Computed values

elementary step AlH(CH₃)₂* + TiI₄* → AlH(CH₃)₂I* + TiI₃* on the Al-terminated (110) surface of γ-TiAl by r2SCAN+rVV10//rev-vdW-DF2 (remark: this method puts whole depositions too far uphill; the energy of spin polarization is rev-vdW-DF2's; an adsorbed state has a lower form, perhaps behind a barrier; an adsorbate has partly split; the slab's lower magnetic state isn't used) -> reaction energy E_rxn, non-interacting separate adsorbates -1.56 eV
orthorhombic Pca2_1 Hf₀.₅Zr₀.₅O₂ with Y and Ce on 12.5% and 6.25% of the cation sites and compensating V_O on 3.12% of the O sites, zero stress, single Hf₁₃Zr₁₃Y₄Ce₂O₆₂ SQS, single domain, axis 1 ∥ long axis, axis 3 ∥ P (fluorite reference) by DFT-PBEsol (remark: not checked against measurements; the polar phase is strongly distorted; a more distorted form of the stress-free polar phase is lower) -> piezoelectric coefficient d31 3.5 pm/V, piezoelectric coefficient d32 -1.1 pm/V, piezoelectric coefficient d15 3.3 pm/V, piezoelectric coefficient d24 15.0 pm/V
zinc-blende boron nitride, Ni at the B position, neutral defect with 3 unpaired electrons by DFT (r2SCAN) -> shortest Ni–N distance around Ni (×4) 1.79 Å, Ni–N stretching force constant for the 4 nearest N neighbors 19.3 eV/Å²
gaseous AlEtCl2, name: dichloro(ethyl)aluminium by ωB97M-V//ωB97X-D3(BJ) -> Al 3p contribution to the orbital occupied by the extra electron at the optimized anion geometry 42 %, Al 3s contribution to the orbital occupied by the extra electron at the optimized anion geometry 27 %, Cl 3p contribution to the orbital occupied by the extra electron at the optimized anion geometry 12 %, C 2p contribution to the orbital occupied by the extra electron at the optimized anion geometry 7 %, proportion of the added electron's orbital lying outside the occupied shells of the free atoms at the optimized anion geometry 9 %, RMS orbital radius of the additional electron in the relaxed negative ion 2.1 Å
stepped Si(001)-(2×1) with rebonded SB steps, H-terminated except at the reaction site, reaction P(SiH3)3(g) → P(SiH3)2* + SiH3* (dissociative adsorption) at two neighbouring rebonded atoms at a step's foot (bare Si and bare Si), surface supercell of 4.73 nm² by rev-vdW-DF2//r2SCAN+rVV10 (remark: not checked against measurements) -> ΔE_ads before reaction (negative if bound) -1.70 eV, energy change on going from the separated reactants to the product -2.93 eV
low-density amorphous InGaZnO₄ (4.75 g/cm³), O atom (bonded to 2 In and 1 Ga; 3.37 Å from the defect) at an O vacancy (charge +2; the missing O was bonded to 3 In; nearest metals In at 2.3 Å, In at 2.5 Å, In at 2.7 Å, Ga at 3.2 Å and Ga at 3.6 Å) by DFT (r2SCAN) (remark: such values missed their lab check; a learned potential made the glass) -> ¹⁷O quadrupolar coupling constant C_Q 4.45 MHz, quadrupolar asymmetry 0.67
amorphous In-Ga-Zn oxide (In:Ga:Zn = 3:1:2), In atom (bonded to 6 O; to 5 O without the defect; 2.95 Å from the defect) at interstitial H (charge +1; as a hydroxyl; nearest metals Zn at 2.4 Å, In at 2.5 Å, Ga at 2.6 Å, Ga at 2.9 Å and In at 2.9 Å) by DFT (r2SCAN) (remark: not checked against measurements; a learned potential made the glass; includes a lasting rearrangement of the glass; without the cell's charged background, about 0.2 eV higher per unit of positive charge; with the core hole its sign may differ) -> In 1s binding energy shift in the initial-state approximation, relative to the In mean in the pristine film 0.10 eV, change in the atom's initial-state In 1s binding energy on introducing the defect -0.15 eV
CH₃C(CH)OH* → CH₃C(C)OH* + H* step on ruthenium/silicon-terminated CsCl-type RuSi(110) by rev-vdW-DF2 (remark: this method missed its lab check) -> E_TS − E_IS, with the adsorbed reactant as initial state 0.20 eV